First-principles data

Ti2SnS5Se in No. 156 / r2SCAN+SOC (remark: doubtful: it includes the strain energy of another functional's geometry) / formation energy: -1.13 eV/atom
WMo2O8 in No. 164, (0001) biaxial strain, ε = +1.5% / rVV10 / N(E) within ~0.4 eV of EF: 0.313 states/eV per atom / energy relative to the unstrained structure: 2.909 meV per atom / avg. in-plane stress (+ = tension): 1.999 GPa
Ca3SbBrCl2 in No. 123 / DFT (PBEsol) / orientationally averaged effective hole mass (harmonic average): 0.329 m0 / arithmetic mean of the Voigt and Reuss shear moduli: 21.97 GPa / Young's modulus E in the Hill approximation: 54.34 GPa / largest normal-mode wavenumber at the simulation cell's Brillouin-zone center: 265.8 cm-1 / Ca3SbBr3–Ca3SbCl3 mixing energy (Pm-3m endmembers as reference): 2.502 meV per atom / ν_VRH: 0.237
K2Na2OSe in No. 99, (100) biaxial strain, ε = +0.8% / vdW-DF-cx / theoretical smallest direct gap: 1.833 eV
CdHg3Se4 in I-42m / DFT (PBEsol) (remark: doubtful) / κph(300 K) perpendicular to the c axis: 0.951 W/(m K)
BiInO3 in No. 33, (001) plane strained biaxially by +2.4%, remaining dimensions unchanged / r2SCAN meta-GGA / energy relative to the unstrained structure: 13.86 meV per atom / avg. in-plane stress (+ = tension): 6.156 GPa
InAl2P2As in No. 156 / TASK / electron effective mass: 0.34 m0
ordered Cs0.5Rb0.5ZnBi in No. 99 / r2SCAN+SOC / N(E) within ~0.2 eV of EF: 0.129 states/eV per atom
WRh6Sn in No. 123 / HSE06 hybrid DFT / N(E) within ~0.2 eV of EF: 0.381 states/eV per atom
YAg4In in No. 216 / DFT (PBEsol) / theoretical energy band gap: 0.00 eV
Cs2SnCl3Br in No. 107 / DFT (PBEsol) / volume: 37.9 Å^3/atom
Sr2IrNi2 in No. 71 / PET-OMat-S (machine-learned potential) / arithmetic mean of the Voigt and Reuss shear moduli: 29.36 GPa / Young's modulus E in the Hill approximation: 75.78 GPa / ν_VRH: 0.291 / longitudinal sound speed in the polycrystalline material: 3.614 km/s / transverse sound velocity vt of the polycrystalline aggregate: 1.963 km/s / Debye temperature from elastic wave velocities: 235.8 K
ordered BeS0.5Se0.5 in No. 122 / HISS / theoretical smallest direct gap: 4.123 eV
Sc6CuAuIn4 in No. 139, (001) biaxial strain, ε = -3% / DFT (PBEsol) (remark: without LO-TO splitting) / maximum zone-center phonon frequency (no LO-TO splitting): 257 cm-1
A15 V3Ir, (111) plane strained biaxially by +3.6%, remaining dimensions unchanged / PET-OMAD-S (machine-learned potential) / lowest zone-centre optic mode frequency (negative when imaginary): 120.8 cm-1
Ge7C9 in P3m1 / DFT (PBEsol) / formation energy: 0.67 eV/atom
BaInGa3 in I-4m2, +2% biaxial strain in the (001) plane / r2SCAN meta-GGA / lattice constant a: 4.772 Å / lattice parameter c: 10.89 Å / crystallographic density Dx: 6.180 g/cm^3 / mean nearest-neighbour distance: 2.861 Å / shortest In–neighbor distance in the first coordination shell: 2.788 Å / maximum distance from In to its first-shell neighbors: 2.788 Å
CaAg3Ga2 in No. 65 / vdW-DF2 / volume: 22.6 Å^3/atom
Hf3VCN2 in No. 107 / SG4 / formation energy: -1.17 eV/atom
InAl2S3 in No. 12 / rVV10 / formation energy: -0.85 eV/atom
La2Zn2GeSn in P-6m2 / MACE-MPA-0 (machine-learned potential) / lowest zone-centre optic mode frequency (negative when imaginary): -30.42 cm-1
CuAgHgSnSe2Te2 in No. 5, (010) biaxial strain, ε = +0.8% / r2SCAN meta-GGA / volume: 29.3 Å^3/atom
MgGa2GeN4 in I-42m, on the lattice of MgAl2GeN4 / MGGAC / theoretical energy band gap: 3.32 eV
Bi6WO12 in R-3, +4.5% shear strain between [1-100] and [11-20] / B1WC / theoretical smallest direct gap: 3.639 eV